First-principles data

1. hexagonal NbSi<sub>2</sub> (niobium disilicide) (P6<sub>2</sub>22), vacancy-mediated migration of Cu, substitutional on the Nb site, paired with V_Nb: r2SCAN Q<sub>B</sub>(Cu, TS) from Bader charge analysis -0.40 e, m_Cu at the TS 0 μ_B, V<sub>rel</sub> (saddle point) 4.0 Å³, d<sub>min</sub>(Cu-Si) at the TS 2.22 Å, d<sub>min</sub>(Cu-Nb) at the TS 2.65 Å
2. a-InGaO (In:Ga = 2:1), In atom (with a share of the trapped electrons; neighbours O at 2.11, 2.12, 2.24 and 2.39 Å; nearest metal Ga at 2.65 Å; 3.33 Å from the defect) at interstitial H (charge -1; as a hydroxyl; nearest metals In at 2.4 Å, Ga at 2.4 Å, In at 2.6 Å, In at 2.6 Å and In at 3.1 Å): r2SCAN (remark: not checked against measurements; a learned potential made the glass; metals trap two of the electrons, and in HSE06 such forms are almost never as stable as charge +1; includes a lasting rearrangement of the glass; without the cell's charged background, about 0.2 eV higher per unit of positive charge; with the core hole its sign may differ) In 1s binding energy shift in the initial-state approximation, relative to the In mean in the pristine film 0.08 eV, initial-state contribution to the In 1s binding energy shift, referenced to the same atom with no defect present 0.06 eV
3. bare (111)-oriented copper surface, Si atom (bonded to O and 3 C) of intact adsorbed SiMe3(OH), adsorbate coverage of 1.14 per nm²: RPBE ΔSCF on r²SCAN+rVV10 geometries (remark: its lab check passed, but had no case like this; the hole is probably overscreened in this small cell) E<sub>B</sub>(Si 2p3/2) (E<sub>F</sub> = 0, calibrated to one experimental line) 101.33 eV
4. gaseous CoCl(CO), name: carbonylchlorocobalt: binary-encounter-Bethe (BEB) theory on Hartree-Fock orbitals with an ωB97M-V threshold (remark: not checked against measurements) k<sub>ion</sub> (Maxwellian electrons, k<sub>BT</sub> = 2 eV) 2.2e-16 m³/s, k<sub>ion</sub> (Maxwellian electrons, k<sub>BT</sub> = 3 eV) 1.7e-15 m³/s, k<sub>ion</sub> (Maxwellian electrons, k<sub>BT</sub> = 5 eV) 1.1e-14 m³/s
5. decomposition of the OH adsorbate to H and O adatoms on mixed Co/Si-terminated CoSi<sub>2</sub>(110): r²SCAN+rVV10//rev-vdW-DF2 (remark: the same calculation in rev-vdW-DF2 missed its lab check) forward barrier E<sub>a</sub>,fwd, referenced to the adsorbed reactant 0.90 eV
6. reaction MoCp2* → Mo(cyclo[CCHCHCHCH])(Cp)* + H* on Si-terminated Mo5Si3(110): rev-vdW-DF2 (remark: this method missed its lab check) forward barrier E<sub>a</sub>,fwd, referenced to the adsorbed reactant 0.30 eV
7. α-SiO<sub>2</sub> (quartz) (10-10) with 7.6 vicinal Si–OH per nm², etch step (*O)3Si(OH) + HF(g) → (*O)2SiF(OH) + *OH (HF breaking the Si-O back bond, with a neighbouring group of the surface as the proton's relay), in-plane cell area of 1.31 nm²: r²SCAN+rVV10 (remark: charges from the smooth valence density) sum of the Bader charges of the atoms from the gas phase (products adsorbed) -0.15 e
8. hydroxylated α-Al<sub>2</sub>O<sub>3</sub>(1-102) with terminal and bridging OH densities of 4.1 and 4.1 nm⁻², loss peak (mostly the O-H stretch of hydrogen-bonded OH bonded to three Al) in the infrared difference spectrum (after less before, reacting groups only, field normal to the surface, 20 cm-1 line width) of the step O-H* + SiMe3(NMe2) → O-SiMe3* + HNMe2, simulation cell of 1.2 nm²: r²SCAN+rVV10 (remark: not checked against measurements; the product may have lower forms) IR int. loss (normalized per cell, height-matched single line) 420 km/mol
9. Si<sub>0.5</sub>Ge<sub>0.5</sub>(100)-(2×1) with one H on each dimer atom, then H replaced by Cl at 3.3 per nm², recoil ejection of Cl from the surface, outermost Cl atom with 1 Cl-Si bond to the surface, recoil along the outward surface normal, 1.22 nm² cell, 0 K: r2SCAN (remark: not checked against measurements) energy required to fully detach neutral Cl without re-optimisation of any atomic positions 4.15 eV
10. cubic NiSi<sub>2</sub> (nickel disilicide) (Fm-3m), Os in solid solution, rich limits from the elemental reference phases or the onset of spontaneous vacancy formation, neglecting secondary compound phases: r2SCAN (remark: not checked against measurements) equilibrium activation energy for diffusion by the interstitial mechanism, relative to its most stable site (Ni-rich limit) 6.18 eV, equilibrium activation energy for diffusion by the interstitial mechanism, relative to its most stable site (Si-rich limit) 6.51 eV
11. Ti substituting for Sc at the coincidence interface of Al3Sc(111) with Ti(0001), Γ = 1/0.87 atoms/nm², 1:4 interface supercell, twisted by 0°, Ti lattice strained -1.6% and -1.6%: PBEsol (remark: the same calculation in r2SCAN missed its lab check; an idealized interface, with no sites tried inside the Ti; the conductor would break within itself first) solute-induced change in the work of separation per solute atom in the Rice-Wang model, solute on the Al<sub>3</sub>Sc side after fracture (negative = embrittling) 0.09 eV
12. amorphous In-Ga-Zn oxide (In:Ga:Zn = 1:4:1), O atom (neighbours Ga at 1.81 Å (which has 4 O), Ga at 1.92 Å (6 O), Ga at 1.94 Å (5 O)), defect-free, quenched sample 4: r2SCAN (remark: not checked against measurements; a learned potential made the glass) O 1s binding energy shift in the initial-state approximation, relative to the O mean in the pristine film -0.02 eV
13. GaF<sub>3</sub>(01-12) slab at its fivefold-coordinated site, ligand transfer F* + AlCl3 → Cl* + AlFCl2, which hands Cl to a top Ga atom (originally bonded to 5 F), cell area 2.01 nm²: r²SCAN+rVV10 (remark: not checked against measurements; the ligand ends on another atom) reaction energy from the most stable bound state found to the separated products 2.69 eV
14. a-InGaO (In:Ga = 1:2), In atom (bonded to 6 O at 2.07 to 2.35 Å), undefected host, quenched structure no. 8: LAK on r²SCAN geometries (remark: such values missed their lab check, which had only other elements; a learned potential made the glass; the sign means little, as η is near 1) C_Q (e²qQ/h) of ¹¹⁵In 237 MHz
15. monoclinic Al<sub>7</sub>BN<sub>8</sub> (Cm), Cr dopant on a B site, chemically ordered alloy, elemental reservoirs (Δμ<sub>i</sub> = 0 for all species): HSE06 (remark: a hybrid suits this metal reservoir poorly; not checked against measurements) defect formation enthalpy with the Fermi energy at midgap 0.03 eV, preferred defect charge q with the electron chemical potential at mid-gap 0.00 e, defect formation energy at the valence band maximum (q = +1) -1.92 eV, defect formation energy at the valence band maximum (q = 0) 0.03 eV, defect formation energy at the valence band maximum (q = -1) 3.01 eV, defect formation energy at the valence band maximum (q = -2) 7.66 eV
16. CH<sub>3</sub>CH<sub>2</sub>I* → C<sub>2</sub>H<sub>5</sub>* + I* on Ru(0001) at a precoverage of 1.3 COD per nm², 1.59 nm² cell, cod: 1,5-cyclooctadiene: rev-vdW-DF2 (remark: this method missed its lab check on clean surfaces' barriers; further bonds break past the saddle) forward barrier E<sub>a</sub>,fwd, referenced to the adsorbed reactant 0.07 eV, reverse activation barrier from the separately adsorbed products 1.64 eV